1. tetragonal monostrontium ruthenate (I4/mcm), -0.75% biaxial strain in the (001) plane: PET-OMat-S (machine-learned potential) energy relative to the unstrained structure 1.082 meV atom⁻¹, average in-plane stress (tensile positive) -1.851 GPa